First-principles data

crystal; space group; case; theory; remark; result
ordered Sc0.5Al0.5N; P4mm; neutral Al antisite on the Sc site (site 1 of 3), cell size N_atoms = 48; r2SCAN; -; "theoretical largest gap near E_F 0.711 eV; theoretical energy of the lowest unoccupied state relative to the highest occupied state 0.711 eV"
La8Sn5Te; I-4; neutral Sn-on-La antisite (site 1 of 2), 28-atom cell, from the pure elements; LDA; doubtful: it includes the strain energy of another functional's geometry; ΔE_f 1.29 eV
Ta6CoSn2; P31m; neutral interstitial H, vs. pure elements, 27 atoms/cell; LDA; doubtful: it includes the strain energy of another functional's geometry; ΔE_f -0.60 eV
KGdS2; R-3m; -; LDA; -; magnetic moment per atom 1.75 Bohr magnetons per atom